Computed values

| Crystal | Case | Theory | Remark | Result |
|---|---|---|---|---|
| cubic BaMoO₃ | species: O2 | r2SCAN | - | −ΔE_rxn for O₂ uptake 6.70 eV per molecule; O₂ mass uptake (step 1) 5.7 % |
| YSc0.25In0.75O3/SrTiO3 on Sr0.5Pb0.5TiO3(001) | - | a dielectric-dependent hybrid+SOC | - | valence band offset of the first layer with respect to the second layer -0.168 eV; theoretical bandgap of the first layer 5.51 eV; theoretical bandgap of the second layer 3.44 eV |
| Ru(0001)/monolayer SnO contact | - | r2SCAN+rVV10 with HSE06 band edges | this method failed a lab check: a barrier's change between two contacts, against spectra | Schottky barrier to the conduction band 1.70 eV; Schottky barrier to the valence band 2.29 eV |
| δ-NbN(100) grown on NbRuSb(100) | - | r2SCAN+rVV10 | - | minimum atom–atom distance between film and substrate 2.02 Å; dipole-induced potential shift at the interface -0.612 eV |
| Mg(0001)/monolayer MoSe₂ contact | - | r2SCAN+rVV10 with HSE06 band edges | this method failed a lab check: a barrier's change between two contacts, against spectra | Schottky barrier to the conduction band 0.584 eV; Schottky barrier to the valence band 1.22 eV |
| HgₓCd₁₋ₓSe (x = 0.3125)/ZnS₁₋ₓTeₓ (x = 0.5625) heterojunction, (001) orientation, at the in-plane lattice constant of InP | - | HSE06+SOC | - | conduction band offset of the second layer with respect to the first layer 1.43 eV; valence band offset of the first layer with respect to the second layer -0.215 eV; theoretical bandgap of the first layer 0.726 eV; theoretical bandgap of the second layer 1.94 eV |
| ZnO/Mg0.25Cd0.125Zn0.625O on ZnO(10−10) | - | HSE06+SOC | this method failed a lab check: barrier for holes | valence band offset of the first layer with respect to the second layer 0.236 eV |
| BaCu₂O₂(100) grown on CoCr₂O₄(111), coincidence cell 2 | - | r2SCAN+rVV10 | - | work of separation 1.66 J/m2; minimum atom–atom distance between film and substrate 1.80 Å; dipole-induced potential shift at the interface -1.04 eV |